First-principles data

Calculations on the gas-phase ion-pair formation e⁻ + BMe(OiPr) → BMe⁺ + OiPr⁻ + e⁻ with B2GP-PLYP-D3(BJ)//ωB97X-D3(BJ) (remark: not checked against measurements) yield a thermochemical threshold energy at 0 K of 11.70 eV.
Calculations on the dissociative attachment process e + ICN → I + CN⁻ in the gas phase (parent molecule: cyanogen iodide) with r²SCAN-D4//ωB97X-D3(BJ) (remark: not checked against measurements) yield a thermochemical threshold energy at 0 K of -0.45 eV.
With PBE0-D3(BJ)//ωB97X-D3(BJ), we obtain for the gas-phase dissociative ionization e⁻ + PhNMe2 → C8H10N⁺ (SMILES [CH2]N(C)c1ccccc1) + H + 2 e⁻ (parent molecule: N,N-dimethylaniline) a thermochemical threshold energy at 0 K of 9.40 eV.
Calculations on the gas-phase ion-pair formation e⁻ + TiCl4(NCMe) → TiCl4⁻ + MeCN⁺ + e⁻ (NCMe: acetonitrile) with r²SCAN-D4//ωB97X-D3(BJ) (remark: not checked against measurements) yield a thermochemical threshold energy at 0 K of 9.62 eV.